At the DFT (r2SCAN) level, the (010) surface of intermetallic Sc5Bi (space group Cmmm, orthorhombic) (13.9-Å-thick slab) shows an average nearest-neighbor distance of 3.175 Å, a vertical distance between the film's topmost and bottommost nuclei of 11.95 Å and a minimum atomic pair distance r_min of 3.155 Å.
According to hybrid DFT (HSE06), the (010) surface of Sr6S5Se (space group C2/m) (19.1 Å film) has an average nearest-neighbor distance of 2.959 Å, a vertical distance between the film's topmost and bottommost nuclei of 17.08 Å and a minimum atomic pair distance r_min of 2.888 Å.
According to DFT (r2SCAN), the (010) surface of VTi3C2N2 (space group Cm, monoclinic) (5.9-Å-thick slab) has an average nearest-neighbor distance of 1.962 Å, a vertical distance between the film's topmost and bottommost nuclei of 4.623 Å and a minimum atomic pair distance r_min of 1.886 Å.
At the DFT-PBEsol level, the (100) surface of InAlS2 (space group C2) (20.0 Å film) shows an average nearest-neighbor distance of 2.404 Å, a vertical distance between the film's topmost and bottommost nuclei of 19.80 Å and a minimum atomic pair distance r_min of 2.244 Å.